Lead at the magnesium position in MgAg2Zn (space group Fm-3m) (1 of 8 replaced) was studied in r2SCAN+rVV10+SOC, where its near-Fermi-level density of states (DOS, window half-width ≈ 0.4 eV) equals 0.248 states/eV per atom.